{"compound": "Ti2CoAl5", "space_group": "C2/m, no. 12", "method": "DFT-r2SCAN", "Debye characteristic temperature from elastic data [K]": 550.4}
{"compound": "CuMnS2", "space_group": "P63/mmc, no. 194", "method": "DFT-HSE06", "net spin moment [μ_B/atom]": 0.50}
{"compound": "TiNb15", "space_group": "Pm-3m", "system": "+0.8% biaxial strain in the (110) plane", "method": "HISS", "atomic volume [Å^3/atom]": 17.9}
{"compound": "La2Pt3ZnSb4", "space_group": "P-4m2, no. 115", "method": "DFT-r2SCAN", "E_form [eV per atom]": -0.89}
{"compound": "La5PSb4", "space_group": "I4/mmm, no. 139", "system": "(001)-plane biaxial strain: +1.2%", "method": "DFT-r2SCAN", "lattice strain perpendicular to the (001) planes [%]": -0.324}
{"compound": "Ta2V3W", "space_group": "R-3m", "method": "DFT-r2SCAN", "remark": "doubtful: the average over energy may be far from the value at the Fermi level itself, and can even change the other way", "electronic DOS in a window of about ±0.2 eV centered on the Fermi energy [states/eV per atom]": 0.497}
{"compound": "ZnInAsS", "space_group": "R3m, no. 160", "method": "DFT-PBEsol", "bulk modulus K [GPa]": 61}
{"compound": "Nb5Ir", "space_group": "C2/m, no. 12", "method": "DFT-PBEsol", "bulk modulus K [GPa]": 217}
{"compound": "TbRu4Au", "space_group": "F-43m, no. 216", "system": "using the TbMn4Au cell parameters", "method": "DFT-PBEsol", "mean NN distance [Å]": 2.596, "avg. NN distance at the Ru site (6 neighbors) [Å]": 2.462}
{"compound": "L12 Ni3Fe", "system": "(111)-plane biaxial strain: +3%", "method": "EAM (force field)", "strain energy [meV/atom]": 29.57, "mean in-plane normal stress in the tension-positive convention [GPa]": 12.66}
{"compound": "Rh4NiFe5", "space_group": "P3m1, no. 156", "method": "DFT-HSE06", "calculated E_g [eV]": 0.00}
{"compound": "Cs2TiF2Br4", "space_group": "C2/m, no. 12", "method": "HSE06+BSE", "E_B of the lowest-lying direct exciton [eV]": 1.854, "energy of the first bright exciton [eV]": 1.268}
{"compound": "TiSnS2Te2", "space_group": "P-3m1, no. 164", "method": "rev-vdW-DF2", "remark": "doubtful: it relaxed to a cell whose proportions differ from the given one's by over 8%", "E_form [eV per atom]": -0.65}
{"compound": "Ir2Co5", "space_group": "R-3m", "system": "+1.5% biaxial strain in the (0001) plane", "method": "EV93", "calculated E_g [eV]": 0.00}
{"compound": "hafnium triselenide (HfSe3)", "space_group": "P21/m, no. 11", "system": "(001)-plane biaxial strain: -3%", "method": "rev-vdW-DF2", "electronic DOS in a window of about ±0.2 eV centered on the Fermi energy [states/eV per atom]": 0.235, "strain energy [meV/atom]": 16.70, "mean in-plane normal stress in the tension-positive convention [GPa]": -3.909}
{"compound": "MoMn2Al5", "space_group": "I4/mmm", "method": "DFT-PBEsol", "electronic DOS in a window of about ±0.2 eV centered on the Fermi energy [states/eV per atom]": 0.599, "spin polarization near the Fermi level [%]": -8.47, "highest spin magnetic moment among all atomic sites [μ_B]": 2.078}
{"compound": "Ta4ZrTe10", "space_group": "R3m", "method": "r2SCAN+rVV10", "electronic DOS in a window of about ±0.4 eV centered on the Fermi energy [states/eV per atom]": 0.634}
{"compound": "Ga2Mg5Bi", "space_group": "I4/mmm, no. 139", "system": "(001)-plane biaxial strain: +1.6%", "method": "DFT-r2SCAN", "electronic DOS in a window of about ±0.2 eV centered on the Fermi energy [states/eV per atom]": 0.375, "strain energy [meV/atom]": 2.786, "mean in-plane normal stress in the tension-positive convention [GPa]": 1.245}
{"compound": "SnSi8C", "space_group": "R3m, no. 160", "method": "MGGAC", "calculated E_g [eV]": 0.00}
{"compound": "CrNi2Ga", "space_group": "Pm-3m", "method": "MACE-MPA-0 (machine-learned potential)", "remark": "not the ground state", "atomic volume [Å^3/atom]": 12.4}
{"compound": "TiSn3S7Se", "space_group": "R3m", "system": "+1% uniaxial strain along [0001]", "method": "PET-MAD-S 1.6 (machine-learned potential)", "strain energy [meV/atom]": 0.598, "uniaxial normal stress (compression negative) [GPa]": 0.843}
{"compound": "YGa5AlN7", "space_group": "R3m, no. 160", "method": "DFT-r2SCAN", "electron effective mass [mₑ]": 0.40}
{"compound": "MoMnFeZn", "space_group": "F-43m, no. 216", "system": "using the MoMnFeAl cell parameters", "method": "DFT-PBEsol", "mean NN distance [Å]": 2.508, "avg. NN distance at the Zn site (8 neighbors) [Å]": 2.508}
{"compound": "BeCd5Te6", "space_group": "P3m1", "method": "DFT-PBEsol", "atomic volume [Å^3/atom]": 32.3}